Computed values

initially clean Ag(111) after adsorption of 10.4 Br atoms per nm², simulation cell with a 0.86 nm² cross-section parallel to the surface by r2SCAN+rVV10 (remark: a rebuilt layer, which a real surface needn't reach) => initial-state mean Bader charge of the surface silver atoms that go on to bond 2 added Br -0.02 e, mean QTAIM (Bader) atomic charge of surface Ag in the modified surface, 2 added Br attached 0.24 e, mean Ag–Ag back-bond length before modification, for back bonds that stay intact, surface Ag bonded to 2 of the added Br 2.881 angstrom, average length of the unbroken Ag–Ag back bonds after surface modification, for surface Ag atoms with 2 added Br attached 2.908 angstrom
initially clean GaN(101̄0) after adsorption of 4.1 Cl atoms per nm², simulation cell with a 0.99 nm² cross-section parallel to the surface by r2SCAN+rVV10 => initial-state mean Bader charge of the surface nitrogen atoms that go on to bond 1 added Cl -1.59 e, mean QTAIM (Bader) atomic charge of surface N in the modified surface, 1 added Cl attached -1.15 e, initial mean bond distance to back-bonded Ga neighbors, intact bonds, for surface N that takes up 1 added Cl 1.858 angstrom, average length of the unbroken N–Ga back bonds after surface modification, for surface N atoms with 1 added Cl attached 1.979 angstrom
initially bare α-quartz SiO2(0001), closed by siloxane bridges, after replacing 4.9 O per nm² by S, simulation cell with a 1.44 nm² cross-section parallel to the surface by r2SCAN+rVV10 => mean Bader charge on the unmodified surface, lifted Si bonded to 2 added S 3.35 e, mean Bader charge on the modified surface, lifted Si bonded to 2 added S 3.08 e, mean bond length before surface treatment for the retained back bonds to oxygen of a lifted surface silicon atom binding 2 added S 1.606 angstrom, Si–O bond length following modification, averaged over the intact back bonds of raised surface Si bonded to 2 added S 1.627 angstrom
S/NiSi(010) (coverage 3.5 atoms nm⁻², clean starting surface, Pnma cell with b shortest), simulation cell with a 1.13 nm² cross-section parallel to the surface by r2SCAN+rVV10 (remark: a rebuilt layer, which a real surface needn't reach; the starting surface has a lower form) => initial-state mean Bader charge of the surface silicon atoms that go on to bond 1 added S 0.29 e, mean QTAIM (Bader) atomic charge of surface Si in the modified surface, 1 added S attached 0.88 e, pre-modification mean length of intact back-bonds to Ni and Si at surface Si sites that receive 1 added S 2.365 angstrom, bond distance averaged over the intact back bonds from surface Si carrying 1 added S to its Ni and Si neighbors, after modification 2.343 angstrom
initially bare GaAs(110), after adsorbing 3.0 Cl per nm², 1.35 nm² cell by r2SCAN+rVV10 (remark: a rebuilt layer, which a real surface needn't reach) => initial-state mean Bader charge of the surface gallium atoms that go on to bond 1 added Cl 0.70 e, mean QTAIM (Bader) atomic charge of surface Ga in the modified surface, 1 added Cl attached 0.89 e, initial mean bond distance to back-bonded As neighbors, intact bonds, for surface Ga that takes up 1 added Cl 2.438 angstrom, average length of the unbroken Ga–As back bonds after surface modification, for surface Ga atoms with 1 added Cl attached 2.431 angstrom
initially bare hexagonal La₂O₃(0001) after adsorption of 3.3 HCl per nm², simulation cell with a 1.20 nm² cross-section parallel to the surface by r2SCAN+rVV10 (remark: a rebuilt layer, which a real surface needn't reach) => initial-state mean Bader charge of the surface lanthanum atoms that go on to bond 1 added Cl 2.09 e, mean QTAIM (Bader) atomic charge of surface La in the modified surface, 1 added Cl attached 2.11 e, initial mean bond distance to back-bonded O neighbors, intact bonds, for surface La that takes up 1 added Cl 2.529 angstrom, average length of the unbroken La–O back bonds after surface modification, for surface La atoms with 1 added Cl attached 2.523 angstrom
initially clean β-Si₃N₄(101̄0) with 4.5 H/nm² adsorbed, simulation cell with a 1.32 nm² cross-section parallel to the surface by r2SCAN+rVV10 (remark: a rebuilt layer, which a real surface needn't reach) => initial-state mean Bader charge of the surface silicon atoms that go on to bond 1 added H 3.12 e, mean QTAIM (Bader) atomic charge of surface Si in the modified surface, 1 added H attached 3.13 e, initial mean bond distance to back-bonded N neighbors, intact bonds, for surface Si that takes up 1 added H 1.644 angstrom, average length of the unbroken Si–N back bonds after surface modification, for surface Si atoms with 1 added H attached 1.730 angstrom
hydroxylated monoclinic ZrO2(001), with 7.5 bridging OH per nm², after replacing 0.9 OH per nm² by F, 1.07 nm² cell by r2SCAN+rVV10 => initial-state mean Bader charge of the surface zirconium atoms that go on to bond 1 added F 2.67 e, mean QTAIM (Bader) atomic charge of surface Zr in the modified surface, 1 added F attached 2.68 e, initial mean bond distance to back-bonded O neighbors, intact bonds, for surface Zr that takes up 1 added F 2.139 angstrom, average length of the unbroken Zr–O back bonds after surface modification, for surface Zr atoms with 1 added F attached 2.132 angstrom
initially adsorbate-free Si(111)-(2×2) with adatoms and rest atoms, bearing 3.9 adsorbed HBr per nm², simulation cell with a 1.53 nm² cross-section parallel to the surface by r2SCAN+rVV10 (remark: a rebuilt layer, which a real surface needn't reach) => initial-state mean Bader charge of the surface silicon atoms that go on to bond 1 added Br 0.02 e, mean QTAIM (Bader) atomic charge of surface Si in the modified surface, 1 added Br attached 0.52 e, mean Si–Si back-bond length before modification, for back bonds that stay intact, surface Si bonded to 1 of the added Br 2.394 angstrom, average length of the unbroken Si–Si back bonds after surface modification, for surface Si atoms with 1 added Br attached 2.357 angstrom
hydroxylated α-Al2O3(1-102), with 4.1 terminal OH and 4.1 bridging OH per nm², after adsorbing 1.6 HCl per nm², simulation cell with a 1.22 nm² cross-section parallel to the surface by r2SCAN+rVV10 (remark: the starting surface has a lower form) => initial-state mean Bader charge of the surface oxygen atoms that go on to bond 1 added H -1.40 e, mean QTAIM (Bader) atomic charge of surface O in the modified surface, 1 added H attached -1.36 e
Si₀.₅Ge₀.₅(100)-p(2×2) buckled dimers + 1.6 H/nm² (adsorbed on the bare surface), simulation cell with a 1.23 nm² cross-section parallel to the surface by r2SCAN+rVV10 (remark: one random arrangement of the alloy) => initial-state mean Bader charge of the surface germanium atoms that go on to bond 1 added H 0.03 e, mean QTAIM (Bader) atomic charge of surface Ge in the modified surface, 1 added H attached 0.17 e, mean length of the intact back bonds to Ge, Si before the modification (surface Ge bonded to 1 H of the added atoms) 2.490 Å, mean length of the intact back bonds to Ge, Si after the modification (surface Ge bonded to 1 H of the added atoms) 2.437 Å
initially clean Au(111) after adsorption of 13.7 Cl atoms per nm², simulation cell with a 0.87 nm² cross-section parallel to the surface by r2SCAN+rVV10 (remark: a rebuilt layer, which a real surface needn't reach) => mean Bader charge on the unmodified surface, lifted Au bonded to 4 added Cl -0.04 e, mean Bader charge on the modified surface, lifted Au bonded to 4 added Cl 0.83 e
reconstructed, fluorinated rutile TiO₂(110) surface with both terminal and bridging F, in which 2.6 O per nm² have each been replaced by 2 F, simulation cell with a 1.15 nm² cross-section parallel to the surface by r2SCAN+rVV10 (remark: a rebuilt layer, which a real surface needn't reach; sensitive to the slab's thickness) => mean Bader charge on the unmodified surface, lifted Ti bonded to 1 added F 2.36 e, mean Bader charge on the modified surface, lifted Ti bonded to 1 added F 2.41 e, mean length of the intact back bonds to F, O before the modification (lifted surface Ti bonded to 1 F of the added atoms) 1.933 Å, mean length of the intact back bonds to F, O after the modification (lifted surface Ti bonded to 1 F of the added atoms) 1.948 Å
initially bare tetragonal SrTiO3(001), TiO2-ended, after replacing 9.9 O per nm² by S, 1.21 nm² cell by r2SCAN+rVV10 (remark: a rebuilt layer, which a real surface needn't reach) => mean Bader charge on the unmodified surface, lifted Sr bonded to 4 added S 1.62 e, mean Bader charge on the modified surface, lifted Sr bonded to 4 added S 1.57 e, mean bond length before surface treatment for the retained back bonds to oxygen of a lifted surface strontium atom binding 4 added S 2.648 angstrom, Sr–O bond length following modification, averaged over the intact back bonds of raised surface Sr bonded to 4 added S 2.507 angstrom
initially bare CoSi2(111), ending in a Si-Co-Si trilayer, after adsorbing 3.6 N per nm², 1.10 nm² cell by r2SCAN+rVV10 (remark: a rebuilt layer, which a real surface needn't reach; this coverage is unstable against its neighbours, or a lower structure was missed) => initial-state mean Bader charge of the surface silicon atoms that go on to bond 1 added N 0.50 e, mean QTAIM (Bader) atomic charge of surface Si in the modified surface, 1 added N attached 0.77 e, initial mean bond distance to back-bonded Co neighbors, intact bonds, for surface Si that takes up 1 added N 2.293 angstrom, average length of the unbroken Si–Co back bonds after surface modification, for surface Si atoms with 1 added N attached 2.434 angstrom
initially clean Ir(100) after adsorption of 0.9 N atoms per nm², simulation cell with a 1.18 nm² cross-section parallel to the surface by r2SCAN+rVV10 => initial-state mean Bader charge of the surface iridium atoms that go on to bond 1 added N -0.06 e, mean QTAIM (Bader) atomic charge of surface Ir in the modified surface, 1 added N attached 0.15 e, mean Ir–Ir back-bond length before modification, for back bonds that stay intact, surface Ir bonded to 1 of the added N 2.673 angstrom, average length of the unbroken Ir–Ir back bonds after surface modification, for surface Ir atoms with 1 added N attached 2.698 angstrom
initially bare amorphous InGaZnO4, after adsorbing 12.0 HBr per nm², 1.16 nm² cell by r2SCAN+rVV10 (remark: a rebuilt layer, which a real surface needn't reach; one patch of a glass that a learned potential made) => mean Bader charge on the unmodified surface, lifted In bonded to 3 added Br 1.84 e, mean Bader charge on the modified surface, lifted In bonded to 3 added Br 1.67 e, mean bond length before surface treatment for the retained back bonds to oxygen of a lifted surface indium atom binding 3 added Br 2.291 angstrom, In–O bond length following modification, averaged over the intact back bonds of raised surface In bonded to 3 added Br 2.258 angstrom
initially bare monoclinic WO3(001), after adsorbing 2.8 HF per nm², 1.08 nm² cell by r2SCAN+rVV10 => initial-state mean Bader charge of the surface oxygen atoms that go on to bond 1 added H -0.80 e, mean QTAIM (Bader) atomic charge of surface O in the modified surface, 1 added H attached -1.09 e
initially bare NbN(100), after replacing 1.3 N per nm² by 3 F each, 0.78 nm² cell by r2SCAN+rVV10 => initial-state mean Bader charge of the surface niobium atoms that go on to bond 1 added F 1.81 e, mean QTAIM (Bader) atomic charge of surface Nb in the modified surface, 1 added F attached 2.16 e, initial mean bond distance to back-bonded N neighbors, intact bonds, for surface Nb that takes up 1 added F 2.190 angstrom, average length of the unbroken Nb–N back bonds after surface modification, for surface Nb atoms with 1 added F attached 2.236 angstrom
initially bare In0.5Ga0.5As(110), after adsorbing 8.2 Cl per nm², 1.46 nm² cell by r2SCAN+rVV10 (remark: a rebuilt layer, which a real surface needn't reach; the alloy is an ordered stand-in) => initial-state mean Bader charge of the surface gallium atoms that go on to bond 1 added Cl 0.67 e, mean QTAIM (Bader) atomic charge of surface Ga in the modified surface, 1 added Cl attached 1.01 e, initial mean bond distance to back-bonded As neighbors, intact bonds, for surface Ga that takes up 1 added Cl 2.428 angstrom, average length of the unbroken Ga–As back bonds after surface modification, for surface Ga atoms with 1 added Cl attached 2.486 angstrom
initially clean Nb(110) after adsorption of 9.8 H atoms per nm², simulation cell with a 0.92 nm² cross-section parallel to the surface by r2SCAN+rVV10 => initial-state mean Bader charge of the surface niobium atoms that go on to bond 2 added H -0.10 e, mean QTAIM (Bader) atomic charge of surface Nb in the modified surface, 2 added H attached 0.34 e, mean Nb–Nb back-bond length before modification, for back bonds that stay intact, surface Nb bonded to 2 of the added H 2.827 angstrom, average length of the unbroken Nb–Nb back bonds after surface modification, for surface Nb atoms with 2 added H attached 2.848 angstrom
initially bare bixbyite In2O3(111), after adsorbing 6.8 H per nm², 1.78 nm² cell by r2SCAN+rVV10 (remark: a rebuilt layer, which a real surface needn't reach; electrons probably enter the slab's conduction band, so it's sensitive to the cell and method) => mean Bader charge on the unmodified surface, lifted In bonded to 1 added H 1.89 e, mean Bader charge on the modified surface, lifted In bonded to 1 added H 0.33 e
a rearranged form of bare C54-TiSi2(001), after adsorbing 15.3 O per nm², 1.57 nm² cell by r2SCAN+rVV10 (remark: a rebuilt layer, which a real surface needn't reach) => mean Bader charge on the unmodified surface, lifted Si bonded to 4 added O -0.63 e, mean Bader charge on the modified surface, lifted Si bonded to 4 added O 3.33 e, mean bond length before surface treatment for the retained back bonds to titanium of a lifted surface silicon atom binding 4 added O 2.698 angstrom, Si–Ti bond length following modification, averaged over the intact back bonds of raised surface Si bonded to 4 added O 2.761 angstrom
AlN(0001) after 2.0 HCl per nm² adsorb on a surface having three Al–OH and one Al–H₂O per four top-layer Al atoms, simulation cell with a 1.00 nm² cross-section parallel to the surface by r2SCAN+rVV10 (remark: a rebuilt layer, which a real surface needn't reach; the polar slab has an unscreened field; the starting surface has a lower form) => mean Bader charge on the unmodified surface, lifted Al bonded to 1 added Cl 2.52 e, mean Bader charge on the modified surface, lifted Al bonded to 1 added Cl 2.56 e
initially bare NiAl(110), after adsorbing 26.0 O per nm², 0.92 nm² cell by r2SCAN+rVV10 (remark: a rebuilt layer, which a real surface needn't reach) => mean Bader charge on the unmodified surface, lifted Al bonded to 4 added O 2.00 e, mean Bader charge on the modified surface, lifted Al bonded to 4 added O 2.55 e, mean bond length before surface treatment for the retained back bonds to nickel of a lifted surface aluminum atom binding 4 added O 2.411 angstrom, Al–Ni bond length following modification, averaged over the intact back bonds of raised surface Al bonded to 4 added O 2.695 angstrom
4H-SiC(000-1), with one H on each top C atom, after replacing 12.2 H per nm² by Cl, 0.98 nm² cell by r2SCAN+rVV10 (remark: a rebuilt layer, which a real surface needn't reach; on the hexagonally stacked one of this polytype's two terraces) => initial-state mean Bader charge of the surface silicon atoms that go on to bond 1 added Cl 2.91 e, mean QTAIM (Bader) atomic charge of surface Si in the modified surface, 1 added Cl attached 2.92 e, initial mean bond distance to back-bonded C neighbors, intact bonds, for surface Si that takes up 1 added Cl 1.873 angstrom, average length of the unbroken Si–C back bonds after surface modification, for surface Si atoms with 1 added Cl attached 1.885 angstrom
initially bare rutile GeO2(110), after replacing 5.6 O per nm² by 2 Br each, 1.07 nm² cell by r2SCAN+rVV10 (remark: a rebuilt layer, which a real surface needn't reach; sensitive to the slab's thickness) => initial-state mean Bader charge of the surface germanium atoms that go on to bond 1 added Br 2.56 e, mean QTAIM (Bader) atomic charge of surface Ge in the modified surface, 1 added Br attached 2.27 e, initial mean bond distance to back-bonded O neighbors, intact bonds, for surface Ge that takes up 1 added Br 1.977 angstrom, average length of the unbroken Ge–O back bonds after surface modification, for surface Ge atoms with 1 added Br attached 1.762 angstrom
mono-H-terminated Ge(100)-(2×1) (one H bonded to each dimer atom) following adsorption of 4.7 HCl per nm², simulation cell with a 1.28 nm² cross-section parallel to the surface by r2SCAN+rVV10 (remark: a rebuilt layer, which a real surface needn't reach) => initial-state mean Bader charge of the surface germanium atoms that go on to bond 1 added Cl -0.01 e, mean QTAIM (Bader) atomic charge of surface Ge in the modified surface, 1 added Cl attached 0.44 e, mean Ge–Ge back-bond length before modification, for back bonds that stay intact, surface Ge bonded to 1 of the added Cl 2.461 angstrom, average length of the unbroken Ge–Ge back bonds after surface modification, for surface Ge atoms with 1 added Cl attached 2.462 angstrom
rutile SnO₂ with 3.1 substitutions per nm² (2 Br for one O) on its originally clean (110) facet, simulation cell with a 1.29 nm² cross-section parallel to the surface by r2SCAN+rVV10 (remark: sensitive to the slab's thickness) => initial-state mean Bader charge of the surface tin atoms that go on to bond 1 added Br 2.55 e, mean QTAIM (Bader) atomic charge of surface Sn in the modified surface, 1 added Br attached 2.47 e, initial mean bond distance to back-bonded O neighbors, intact bonds, for surface Sn that takes up 1 added Br 2.070 angstrom, average length of the unbroken Sn–O back bonds after surface modification, for surface Sn atoms with 1 added Br attached 2.071 angstrom